{"compound": "Pd7InBi2Te2", "space_group": "I4/mmm, no. 139", "method": "DFT-r2SCAN", "unscreened Drude plasma frequency ħω_p [eV]": 4.61, "minimum unscreened plasma energy over polarizations [eV]": 2.57, "lowest plasmon frequency [eV]": 12.96, "localized surface plasmon resonance quality factor −ε1/ε2 at 633 nm": 0.75, "solar energy absorption of an opaque layer [%]": 32, "daylight transmittance of a 10 nm film [%]": 29}
{"compound": "Sr2Pd3AgAs4", "space_group": "P-4m2, no. 115", "method": "DFT-r2SCAN", "unscreened Drude plasma frequency ħω_p [eV]": 4.02, "minimum unscreened plasma energy over polarizations [eV]": 3.11, "lowest plasmon frequency [eV]": 13.56, "localized surface plasmon resonance quality factor −ε1/ε2 at 633 nm": 0.88, "solar energy absorption of an opaque layer [%]": 40, "daylight transmittance of a 10 nm film [%]": 55}
{"compound": "CaSn4", "space_group": "Imma, no. 74", "method": "DFT-r2SCAN", "unscreened Drude plasma frequency ħω_p [eV]": 5.68, "minimum unscreened plasma energy over polarizations [eV]": 3.93, "lowest plasmon frequency [eV]": 13.12, "localized surface plasmon resonance quality factor −ε1/ε2 at 633 nm": 0.91, "solar energy absorption of an opaque layer [%]": 22, "daylight transmittance of a 10 nm film [%]": 16}
{"compound": "Co2GaAl", "space_group": "Fm-3m, no. 225", "method": "DFT-r2SCAN", "unscreened Drude plasma frequency ħω_p [eV]": 4.24, "lowest plasmon frequency [eV]": 19.84, "solar energy absorption of an opaque layer [%]": 48, "daylight transmittance of a 10 nm film [%]": 28, "⟨ε2^inter⟩ (800–2500 nm)": 22}
{"compound": "SrCaMg2", "space_group": "P4/mmm", "method": "DFT-r2SCAN", "unscreened Drude plasma frequency ħω_p [eV]": 5.03, "minimum unscreened plasma energy over polarizations [eV]": 4.98, "lowest plasmon frequency [eV]": 9.28, "localized surface plasmon resonance quality factor −ε1/ε2 at 633 nm": 0.59, "solar energy absorption of an opaque layer [%]": 32, "daylight transmittance of a 10 nm film [%]": 39}
{"compound": "Pd4CuZn3", "space_group": "I4/mmm, no. 139", "method": "DFT-r2SCAN", "unscreened Drude plasma frequency ħω_p [eV]": 6.22, "minimum unscreened plasma energy over polarizations [eV]": 5.67, "localized surface plasmon resonance quality factor −ε1/ε2 at 633 nm": 0.47, "solar energy absorption of an opaque layer [%]": 34, "daylight transmittance of a 10 nm film [%]": 32, "hyperbolic spectral bandwidth Δ(ħω) [eV]": 0.00}
{"compound": "NiRhPd", "space_group": "I4mm, no. 107", "method": "DFT-r2SCAN", "unscreened Drude plasma frequency ħω_p [eV]": 6.54, "minimum unscreened plasma energy over polarizations [eV]": 5.63, "lowest plasmon frequency [eV]": 8.21, "localized surface plasmon resonance quality factor −ε1/ε2 at 633 nm": 0.81, "solar energy absorption of an opaque layer [%]": 24, "daylight transmittance of a 10 nm film [%]": 17}
{"compound": "Zr5Ni2Ir", "space_group": "I4/mcm, no. 140", "method": "DFT-r2SCAN", "unscreened Drude plasma frequency ħω_p [eV]": 2.11, "minimum unscreened plasma energy over polarizations [eV]": 1.83, "lowest plasmon frequency [eV]": 16.69, "localized surface plasmon resonance quality factor −ε1/ε2 at 633 nm": 0.10, "solar energy absorption of an opaque layer [%]": 39, "daylight transmittance of a 10 nm film [%]": 22}
{"compound": "YbAgBi", "space_group": "P6_3mc, no. 186", "method": "r²SCAN+rVV10", "unscreened Drude plasma frequency ħω_p [eV]": 1.64, "minimum unscreened plasma energy over polarizations [eV]": 1.20, "lowest plasmon frequency [eV]": 12.02, "solar energy absorption of an opaque layer [%]": 55, "daylight transmittance of a 10 nm film [%]": 28, "hyperbolic spectral bandwidth Δ(ħω) [eV]": 0.00}
{"compound": "Ca6Ga5", "space_group": "Immm", "method": "DFT-r2SCAN", "unscreened Drude plasma frequency ħω_p [eV]": 3.35, "minimum unscreened plasma energy over polarizations [eV]": 2.93, "lowest plasmon frequency [eV]": 11.22, "localized surface plasmon resonance quality factor −ε1/ε2 at 633 nm": 0.84, "solar energy absorption of an opaque layer [%]": 35, "daylight transmittance of a 10 nm film [%]": 42}
{"compound": "La4GeSbSe2", "space_group": "P2/m", "method": "r²SCAN+rVV10", "unscreened Drude plasma frequency ħω_p [eV]": 3.15, "minimum unscreened plasma energy over polarizations [eV]": 3.09, "lowest plasmon frequency [eV]": 0.84, "optical transparency window width ΔE above the plasmon [eV]": 0.00, "solar energy absorption of an opaque layer [%]": 66, "daylight transmittance of a 10 nm film [%]": 49}
{"compound": "ZnAl4", "space_group": "I4/m, no. 87", "method": "DFT-r2SCAN", "unscreened Drude plasma frequency ħω_p [eV]": 11.68, "minimum unscreened plasma energy over polarizations [eV]": 11.48, "lowest plasmon frequency [eV]": 15.79, "localized surface plasmon resonance quality factor −ε1/ε2 at 633 nm": 1.1, "solar energy absorption of an opaque layer [%]": 11, "daylight transmittance of a 10 nm film [%]": 7}